Simulation summary

When a 2D sheet of WSSe (No. 160) (1-layer) is calculated with PBE+D3(BJ), the cleavage energy is 0.59 J/m2.
When a V_{F}^{0} center in sellaite (MgF2) (24-site supercell, μ_F at the F-rich limit) is calculated with SevenNet-l3i5 (machine-learned potential), the formation energy is 7.45 eV.
When a 2D sheet of Ga2TeSe (No. 156) (1-layer) is calculated with r²SCAN (remark: doubtful: it includes the strain energy of another functional's geometry), the formation energy is -0.53 eV/atom.
When a Sr_{La} center in Pd2LaSb2 (No. 129) (substitution level 1/6) is calculated with DFT-LDA, the lattice constant a is 4.605 Å, the lattice constant c is 10.34 Å, the mean distance from the doped site to its 18 nearest neighbours is 3.541 Å and the change in volume per atom is 0.273 %.
When the (100) surface of SnVO4 (No. 65) (film thickness 13.0 Å) is calculated with GGA-PBEsol, the magnetic moment is 0.17 μB/atom.
When Mg3SSe2 (No. 156) is calculated with PBE0@PBE, the calculated smallest direct gap is 4.341 eV.
When Ga2In4As3Sb3 (No. 5) is calculated with DFT-LDA, the volume is 28.5 Å³/atom.
We ran HSE06@PBE on the (10-10) surface of alpha-Li3N (film thickness 15.6 Å) and found that its ionization potential is 3.61 eV.
We ran PET-OMat-S (machine-learned potential) on a neutral B vacancy in B4SbP3 (P-43m) (32-atom cell, from the pure elements) and found that its formation energy is 1.33 eV.
When the (100) surface of Ga2AlN3 (No. 44) (film thickness 9.5 Å) is calculated with r²SCAN+D4+SOC (remark: doubtful: it includes the strain energy of another functional's geometry), the surface energy is 2.42 J/m2.
When Bi substituting for Se in K2CdSe2O6 (R-3m) (1 in 8) is calculated with SevenNet-l3i5 (machine-learned potential), the substitution energy is 1.41 eV.
We ran DFT-LDA on a Pd_{Pt} center in PtRu (No. 123) (6.25% Pd doping, -1.6% biaxial strain in the (001) plane) and found that its density of states within about 0.4 eV of the Fermi level is 1.297 states/eV per atom.
When a V_{S}^{0} center in Hf2N2S (No. 71) (periodic cell with 25 atoms) is calculated with PBE0@PBE, the calculated gap between filled and empty levels is 1.798 eV.
We ran PBE+D3(BJ) on a Zr_{Mo}^{0} center in MoZrS3Te (No. 156) (24 atoms per supercell, pure elements as reference) and found that its formation energy is -1.63 eV.
We ran r²SCAN on the (100) surface of Si2CGe (No. 31) (film thickness 8.5 Å) and found that its electron affinity is 4.52 eV.
When a neutral Ti vacancy in Zr2TiN3 (P-3m1) (24-atom cell) is calculated with GGA-PBEsol, the density of states within about 0.4 eV of the Fermi level is 0.309 states/eV per atom.
We ran r²SCAN+rVV10 on a 2D sheet of B2O3 (No. 167) (2L) and found that its mean distance to the nearest neighbour is 1.367 Å, its height between the outermost atoms is 3.029 Å and its mean spacing of the layers is 3.010 Å.
When a Ga_{Cd} center (site 5 of 6) in Cd3S2Se (No. 156) (substitution level 1/18) is calculated with SevenNet-l3i5+D3(BJ) (machine-learned potential), the substitution energy is -0.25 eV.
When the (010) surface of TiHfSi2 (No. 31) (film thickness 13.3 Å) is calculated with GGA-PBEsol, the surface energy is 2.85 J/m2.
We ran PBE+D3(BJ) on Bi2Sb2S3Te3 (No. 8) and found that its volume is 27.9 Å³/atom.
In the lab, Ga (Cmce) shows a work function of 4.32 eV (polycrystal, photoelectric effect). We ran DFT-LDA on the (010) surface of alpha-Ga (film thickness 15.5 Å) and found that its work function is 4.63 eV.
When a Hf_{Zr}^{0} center in ZrHfO3S (No. 25) (24 atoms per supercell, pure elements as reference) is calculated with r²SCAN, the formation energy is 0.01 eV.
When GeHfSiO6 (No. 3) is calculated with MACE-MPA-0 (machine-learned potential) (remark: doubtful: the cell and its end members may not have kept one structure), the energy of mixing from GeSi2O6 and GeHf2O6 in the C222 structure is -0.244 meV/atom.
When AgCdVO4 (Pnma) is calculated with PBE0, the calculated widest gap near the Fermi level is 4.184 eV and the calculated gap between filled and empty levels is 4.184 eV.
We ran r²SCAN+D3(BJ)-ATM on H substituting for O (3-fold site) in MgZnGe2O6 (R3) (1 in 24) (remark: doubtful: it includes the strain energy of another functional's geometry) and found that its substitution energy is 6.16 eV.
We ran WC on a S_{P} center (site 1 of 3) in Al5GaP3As3 (No. 156) (substitution level 1/9) (remark: doubtful) and found that its net spin moment of the cell is 0.060 μB and its largest spin moment on one atom is 0.002 μB.
When the (100) surface of ferroelectric orthorhombic HfO2 (film thickness 10.4 Å) is calculated with r²SCAN, the ionization potential is 7.50 eV.
We ran rSCAN on the (110) surface of CaF2-type Al2Pt (film thickness 12.6 Å) and found that its density of states within about 0.2 eV of the Fermi level is 0.407 states/eV per atom.
We ran PET-MAD-S 1.6 (machine-learned potential) on In4Ag3Sb (No. 6) and found that its volume is 23.7 Å³/atom.
When Ge substituting for Al (site 2 of 2) in InGaAl2N4 (I-4) (1 in 8) is calculated with MACE-MPA-0+D3(BJ) (machine-learned potential), the substitution energy is 2.59 eV.
When a neutral Mo vacancy (site 2 of 2) in WMoN2 (P3m1) (32-atom cell, from the pure elements) is calculated with GGA-PBE, the formation energy is -0.46 eV.
We ran GGA-PBE on AlBi3O6 (No. 146) and found that its lattice constant a is 5.826 Å and its lattice constant c is 14.93 Å.